Compound, Space group, System, Method, Remark, m_e* [m0]
ordered MoSe0.25Te1.75, "Pm, No. 6", "biaxial ε_∥ = -1.5%, (001) plane", rev-vdW-DF2, doubtful, 0.46